{"formula": "Fe4Mn3Ni", "sg": "Pmmm", "xc": "DFT (PBEsol)", "energy of formation [eV per atom]": 0.12}
{"formula": "Ti2Mo2C3", "sg": "No. 160", "xc": "MACE-MPA-0 (machine-learned potential)", "energy of formation [eV per atom]": -0.47}
{"formula": "Y4SeS2", "sg": "No. 166", "xc": "DFT-LDA", "energy of formation [eV per atom]": -1.89}
{"formula": "Mg2PtPd3", "sg": "No. 65", "xc": "DFT (PBEsol)", "energy of formation [eV per atom]": -0.57}
{"formula": "Ag5Mg3", "sg": "No. 12", "xc": "DFT (PBEsol)", "energy of formation [eV per atom]": -0.19}
{"formula": "cubic CaRuO3", "sg": "Pm-3m", "xc": "HSE06 hybrid DFT", "energy of formation [eV per atom]": -1.76}
{"formula": "ZrIrSb", "sg": "No. 189", "xc": "DFT (PBEsol)", "energy of formation [eV per atom]": -0.67}
{"formula": "PdCo3Au3In5", "sg": "No. 156", "xc": "r2SCAN meta-GGA", "energy of formation [eV per atom]": -0.01}
{"formula": "1T-WSe2", "sg": "P-3m1", "xc": "vdW-DF-C09", "energy of formation [eV per atom]": -0.28, "experiment": "WSe2 (P63/mmc): formation enthalpy -190.2 kJ/mol (298.15 K, third-law evaluation of vapour pressures at 1173-1423 K, uncertainty 10 kJ/mol, Knudsen effusion)"}
{"formula": "Y3In3Si", "sg": "No. 44", "xc": "r2SCAN meta-GGA", "energy of formation [eV per atom]": -0.59}
{"formula": "Sn2HgSeTe2", "sg": "No. 139", "xc": "GAM", "energy of formation [eV per atom]": -0.10}
{"formula": "BaBiCuTe2Se", "sg": "No. 36", "xc": "PET-OMat-S (machine-learned potential)", "energy of formation [eV per atom]": -0.74}
{"formula": "AgSb2Cl12", "sg": "P-1", "xc": "r2SCAN+D3(BJ)", "energy of formation [eV per atom]": -0.80}
{"formula": "CdSnSeTe", "sg": "No. 156", "xc": "DFT-LDA", "remark": "doubtful: it includes the strain energy of another functional's geometry", "energy of formation [eV per atom]": -0.22}
{"formula": "Ca3BeGe6", "sg": "No. 6", "xc": "HSE06 hybrid DFT", "energy of formation [eV per atom]": -0.21}
{"formula": "La2Pt3Hg3", "sg": "No. 38", "xc": "PET-OMAD-S (machine-learned potential)", "energy of formation [eV per atom]": -0.69}